DFT results

Formula  Case  Functional  Remark  Result
a Ga dangling bond (backed by two As and one O) with added SH near the interface of Al2O3 on cation-terminated In0.5Ga0.5As(001)  0.3 Å into the In0.5Ga0.5As from interface 2, the lower cation-terminated (001) face of In0.5Ga0.5As against Al2O3  HSE06  one site in one model; the passivant also bonds to other atoms  spin-only total magnetic moment of the supercell, charge state -1 1 μ_B; largest local magnetic moment by Hirshfeld analysis, on In, charge state -1 0.32 μ_B
C-type (bixbyite) In2O3(111) without adsorbates  Cl atom (in ClH2Si; bonded to Si) of reacted SiH2Cl2 (split into ClH2Si (on O) and Cl (on In)), adsorbed at an areal density of 0.56/nm²  r2SCAN ΔSCF on r2SCAN+rVV10 geometries  not checked against measurements; other products may be lower  Cl 2p3/2 core-level shift (CLS) from the line of Cl bound to Si in gas-phase SiH2Cl2 -0.71 eV; initial-state component of the Cl 2p3/2 binding energy shift with respect to Cl bound to Si in gaseous SiH2Cl2 0.77 eV; final-state relaxation contribution to the Cl 2p3/2 chemical shift from chlorine bonded to silicon in the free SiH2Cl2 molecule -1.48 eV
a single Mn adatom on Fe(100)  -  RPBE  functionals disagree on its spin  nearest-neighbour distance to Fe at the preferred adsorption site 2.51 Å; height above the topmost atom of the clean surface at the most stable adsorption site 1.29 Å; QTAIM (Bader) charge at the minimum-energy site 0.17 e; Hirshfeld spin moment (absolute value) of the adsorbed atom at its global-minimum adsorption site 4.19 μ_B
adsorbate-free Cu(111)  C atom (bonded to 4 C) of intact adsorbed dicobalt hexacarbonyl tert-butylacetylene, adsorbed at an areal density of 0.67/nm²  r2SCAN on r2SCAN+rVV10 geometries  partly dissociated, with a bond stretched by over 18%  Bader effective charge of carbon in the ground state 0.08 e; q_Bader(C) with the core hole (hole charge included) -0.94 e; extra electrons in the adsorbate's Bader volumes with the core hole relative to the ground state (overestimate of charge transfer) 0.72